monoclinic Ga2O4Sr in P21/c, #14, gap: HSE06, wavelength: 589, thickness: 500 by an independent-particle absorption spectrum (r2SCAN, shifted to HSE06's gap) => calculated height of the onset of absorption above the band gap 0.03 eV, refractive index at 589 nm 1.76, birefringence at 589 nm 0.032
rhombohedral MgNi4O8 in R-3m, #166, gap: HSE06, wavelength: 589, thickness: 200 by an independent-particle absorption spectrum (r2SCAN+U, shifted to HSE06's gap) => calculated height of the onset of absorption above the band gap 0.57 eV, refractive index at 589 nm 2.85, birefringence at 589 nm 0.563
monoclinic B2O5Sr2 in P21/c, #14, gap: HSE06, wavelength: 589, thickness: 500 by an independent-particle absorption spectrum (r2SCAN, shifted to HSE06's gap) => calculated height of the onset of absorption above the band gap 0.72 eV, refractive index at 589 nm 1.65, birefringence at 589 nm 0.072
hexagonal AlInSe3 in P61, #169 by an independent-particle absorption spectrum (r2SCAN+rVV10, shifted to HSE06's gap) => calculated height of the onset of absorption above the band gap 0.19 eV, birefringence at 589 nm 0.029, refractive index at 589 nm 2.71